First-principles data

We ran PBEsol on Ti₂ZnAl (space group P4/mmm) and found that its elastic constant C13 is 103.8 GPa, its elastic constant C33 is 159.6 GPa, its elastic constant C44 is 113.9 GPa, its Poisson's ratio (Hill average) is 0.295, its longitudinal speed of sound in a polycrystal is 6.228 km/s and its transverse speed of sound in a polycrystal is 3.360 km/s. We ran PBEsol on the (110) Ru₃PtGeSi₃ surface (space group P4mm) (6.3 Å thick film) and found that its density of states within about 0.2 eV of the Fermi level is 0.443 states/eV per atom.